Simulation summary

r2SCAN+rVV10 predicts that a gain peak (mostly the Si-H stretch of SiH bonded to three Si) in the infrared difference spectrum (after less before, reacting groups only, field normal to the surface, 20 cm-1 line width) of the step Si-H* + Hf(NEtMe)4 → Si-Hf(NEtMe)3* + HNEtMe on H/Si(100)-(2×1) at 1 ML coverage (one H on each dimerized Si) (lateral cell size 1.2 nm²) (remark: not checked against measurements; this method's intensities are noisy on Si and Ge, and weak ones by twofold or more; the product may have lower forms) has an IR intensity gain per cell, expressed as a single line of equal peak height of 23 km/mol.